Calculated properties

* Tb3Co4Ge13 (No. 223): DFT (r2SCAN) V/N 17 Å³/atom
* YNbB4 (Immm): DFT (r2SCAN) Re(ε) at 633 nm 0.24, absorptive part ε2 of the complex permittivity for 633 nm light 19
* Sc6RuZn3 (No. 11): DFT (r2SCAN) formation energy -0.4 eV/atom
* Pd5Te6 (No. 12): DFT (r2SCAN) CIELAB lightness L* 90, a* value -2, color parameter b* 12, C*ab 13
* Mg3PtSn (No. 12): DFT (r2SCAN) partial DOS of Pt 5d states at EF per eV and Pt atom 0.15, partial DOS of Sn 5s states at EF per eV and Sn atom 0.066, partial DOS of Sn 5p states at EF per eV and Sn atom 0.62
* Na3BP2 (No. 14): DFT (r2SCAN) computed lowest direct bandgap 2.41 eV
* MgH4S2Cl2 (No. 12): r²SCAN+rVV10 shifted to the HSE06 gap long-wavelength refractive index 1.74, high-frequency dielectric constant 3.03, 589 nm refractive index 1.77, Δn(λ → ∞) 0.093, Δn at 589 nm 0.098, Abbe no. 40
* Zr2Co15Ni2 (No. 166): DFT (r2SCAN) N(EF) 0.78 per eV per atom